DFT results

* UPt6Sn [P4/mmm], (100) surface: RPBE H adsorption energy (RPBE) -0.18 eV, S adsorption energy (RPBE) -0.97 eV, RPBE adsorption energy of H relative to that of S 0.79 eV
* AlMnB(010) surface [Cmcm, orthorhombic], slab: large: RPBE H adsorption energy (RPBE) -0.37 eV, N adsorption energy (RPBE) -0.86 eV, RPBE adsorption energy of H relative to that of N 0.49 eV
* AuMnTe4(010) surface [P21/c, monoclinic], slab: large: RPBE H adsorption energy (RPBE) 0.48 eV, adsorption energy of CO calculated with the RPBE functional -0.72 eV, ΔE_H* − ΔE_CO* from RPBE 1.20 eV
* Ni15LiSi6Te6(0001) surface [P-31m, trigonal], slab: large: RPBE H adsorption energy (RPBE) 0.75 eV
* Zn7Pt48Ni7Y2(111) surface [Fm-3m, cubic]: RPBE H adsorption energy (RPBE) -0.46 eV, adsorption energy of OH calculated with the RPBE functional -0.41 eV, ΔE_H* − ΔE_OH* from RPBE -0.05 eV
* Cu2Ni3(100) surface [C2/m, monoclinic]: RPBE (remark: relaxed again to a volume 9% larger than its try's) H adsorption energy (RPBE) -0.35 eV, adsorption energy of OH calculated with the RPBE functional -0.08 eV, ΔE_H* − ΔE_OH* from RPBE -0.27 eV
* Cu3Ni5W(001) surface [Pmmn, orthorhombic]: RPBE H adsorption energy (RPBE) -0.12 eV, adsorption energy of OH calculated with the RPBE functional -0.05 eV, ΔE_H* − ΔE_OH* from RPBE -0.07 eV
* Be2Ni3(105) surface [I4/mmm, tetragonal]: RPBE H adsorption energy (RPBE) -0.61 eV, adsorption energy of OH calculated with the RPBE functional -0.65 eV, ΔE_H* − ΔE_OH* from RPBE 0.04 eV
* Zn2Ag13 [P-1, triclinic]: RPBE (remark: relaxed again to a volume 8% larger than its try's) H adsorption energy (RPBE) 0.29 eV, adsorption energy of OH calculated with the RPBE functional 0.05 eV
* Pd12Cu3Sn4 [P63/m], (0001) surface, slab: large: RPBE H adsorption energy (RPBE) -0.33 eV, S adsorption energy (RPBE) -1.05 eV, RPBE adsorption energy of H relative to that of S 0.72 eV
* GaIr4Ge3(011) surface [Pm, monoclinic]: RPBE H adsorption energy (RPBE) -0.47 eV, adsorption energy of OH calculated with the RPBE functional -0.09 eV, ΔE_H* − ΔE_OH* from RPBE -0.38 eV
* Al3ZnCu2PdRh [R3m, rhombohedral]: RPBE H adsorption energy (RPBE) -0.14 eV
* Ga4ZnCu11(001) surface [Cmm2, orthorhombic], slab: large: RPBE (remark: relaxed again to a volume 8% larger than its try's) H adsorption energy (RPBE) -0.08 eV, adsorption energy of CH3 calculated with the RPBE functional 1.01 eV, ΔE_H* − ΔE_CH3* from RPBE -1.09 eV
* Mg5Si3(0001) surface [P63/m, hexagonal], slab: large: RPBE H adsorption energy (RPBE) -0.39 eV
* Cd2Rh3P(110) surface [P4132, cubic]: RPBE H adsorption energy (RPBE) -0.48 eV, adsorption energy of OH calculated with the RPBE functional 0.11 eV, ΔE_H* − ΔE_OH* from RPBE -0.59 eV
* SnMgK2O4(100) surface [I-4, tetragonal]: RPBE (remark: relaxed again to a volume 9% larger than its try's) H adsorption energy (RPBE) 0.23 eV